At the r2SCAN+rVV10 level, KAg2IrBr8 in P-1 shows a Vzz at the Ir nucleus of -12.0 ×10²¹ V/m², an Ir-site field-gradient asymmetry parameter of 0.38, an absolute value of the nuclear quadrupole coupling constant of iridium of 237 MHz and a highest Ir NQR frequency of 121 MHz.

At the r²SCAN level, ScNiPtZn in I-4m2 shows a Vzz at the Ni nucleus of 0.01 ×10²¹ V/m² and a Vzz at the Pt nucleus of 5.43 ×10²¹ V/m².

According to r²SCAN, RhPt2Cu in Cmmm has a Vzz at the Pt nucleus of 5.33 ×10²¹ V/m² and a Pt-site field-gradient asymmetry parameter of 0.64.

According to r²SCAN, MnNi2Ir in I-4m2 has a Vzz at the Ir nucleus of 0.51 ×10²¹ V/m² and an Ir-site field-gradient asymmetry parameter of 0.00.

According to r²SCAN, Sn-119 Moessbauer spectrometry of BaLaSn2 in Cmcm has a Vzz at the Sn nucleus of -16.7 ×10²¹ V/m².

According to r²SCAN, ZrNiIrZn in I-4m2 has a Vzz at the Ir nucleus of 2.33 ×10²¹ V/m², an Ir-site field-gradient asymmetry parameter of 0.00, an absolute value of the nuclear quadrupole coupling constant of iridium of 46.0 MHz and a highest Ir NQR frequency of 23.0 MHz.

According to r²SCAN, SrLaAuZn in P4mm has a Vzz at the Au nucleus of -13.5 ×10²¹ V/m², an Au-site field-gradient asymmetry parameter of 0.00, an absolute value of the nuclear quadrupole coupling constant of gold of 179 MHz and a highest Au NQR frequency of 89.3 MHz.

At the r2SCAN+U+rVV10 level, KHgMnBr6 in P-31c shows a Vzz at the Hg nucleus of 1.08 ×10²¹ V/m² and a Hg-site field-gradient asymmetry parameter of 0.00.

According to r²SCAN, LaOsSi in P4/nmm has a Vzz at the Os nucleus of 16.5 ×10²¹ V/m² and an Os-site field-gradient asymmetry parameter of 0.00.

According to r²SCAN, Y4IrAg3 in R-3m has a Vzz at the Ir nucleus of 9.55 ×10²¹ V/m², an Ir-site field-gradient asymmetry parameter of 0.00, an absolute value of the nuclear quadrupole coupling constant of iridium of 189 MHz and a highest Ir NQR frequency of 94.3 MHz.

At the r²SCAN level, La3Pt2Al9 in Immm shows a Vzz at the Pt nucleus of -3.88 ×10²¹ V/m² and a Pt-site field-gradient asymmetry parameter of 0.41.

According to r²SCAN, Ag7Au3Sn in P3m1 has a Vzz at the Au nucleus of 11.3 ×10²¹ V/m², an Au-site field-gradient asymmetry parameter of 0.85, an absolute value of the nuclear quadrupole coupling constant of gold of 150 MHz and a highest Au NQR frequency of 83.7 MHz.

According to r²SCAN, SrAu2Ge in Cmcm has a Vzz at the Au nucleus of -18.9 ×10²¹ V/m² and an Au-site field-gradient asymmetry parameter of 0.16.

At the r²SCAN level, LaAu4Zn2 in I4/mmm shows a Vzz at the Au nucleus of 14.7 ×10²¹ V/m² and an Au-site field-gradient asymmetry parameter of 0.41.

At the r²SCAN level, Fe2Pt in P63/mmc shows a Vzz at the Pt nucleus of 1.25 ×10²¹ V/m² and a Pt-site field-gradient asymmetry parameter of 0.00.

According to r²SCAN, Mg4IrAu3 in P4/mmm has a Vzz at the Ir nucleus of 9.08 ×10²¹ V/m², an Ir-site field-gradient asymmetry parameter of 0.00, an absolute value of the nuclear quadrupole coupling constant of iridium of 179 MHz and a highest Ir NQR frequency of 89.6 MHz.

At the r²SCAN level, CaIrZnIn in Cmc21 shows a Vzz at the Ir nucleus of -6.40 ×10²¹ V/m² and an Ir-site field-gradient asymmetry parameter of 0.86.

At the r²SCAN level, Au6Sn12Ge in R-3 shows a Vzz at the Au nucleus of -2.21 ×10²¹ V/m², an Au-site field-gradient asymmetry parameter of 0.64, an absolute value of the nuclear quadrupole coupling constant of gold of 29.2 MHz, a highest Au NQR frequency of 15.6 MHz and a Vzz at the Ge nucleus of 0.44 ×10²¹ V/m².

At the r²SCAN level, Ni2PtZn in P4/mmm shows a Vzz at the Pt nucleus of -12.0 ×10²¹ V/m² and a Pt-site field-gradient asymmetry parameter of 0.00.

At the r²SCAN level, Ba5In2 in Ibam shows a Vzz at the In nucleus of 2.32 ×10²¹ V/m², an In-site field-gradient asymmetry parameter of 0.46, an absolute value of the nuclear quadrupole coupling constant of indium of 43.2 MHz and a highest In NQR frequency of 7.08 MHz.

According to r2SCAN+rVV10, Pr3Au3Sb4 in I-43d has a Vzz at the Au nucleus of -1.01 ×10²¹ V/m², an Au-site field-gradient asymmetry parameter of 0.00, an absolute value of the nuclear quadrupole coupling constant of gold of 13.3 MHz and a highest Au NQR frequency of 6.65 MHz.

At the r²SCAN level, La3Ir2Cu2Si4 in Immm shows a Vzz at the Ir nucleus of -5.26 ×10²¹ V/m², an Ir-site field-gradient asymmetry parameter of 0.33, an absolute value of the nuclear quadrupole coupling constant of iridium of 104 MHz and a highest Ir NQR frequency of 52.9 MHz.

At the r²SCAN level, PdPtAuZn in P4mm shows a Vzz at the Au nucleus of -1.06 ×10²¹ V/m², an Au-site field-gradient asymmetry parameter of 0.00, an absolute value of the nuclear quadrupole coupling constant of gold of 14.1 MHz and a highest Au NQR frequency of 7.04 MHz.

According to r²SCAN, CaCoIrGe2 in I-4m2 has a Vzz at the Ir nucleus of 3.21 ×10²¹ V/m², an Ir-site field-gradient asymmetry parameter of 0.11, an absolute value of the nuclear quadrupole coupling constant of iridium of 63.3 MHz and a highest Ir NQR frequency of 31.7 MHz.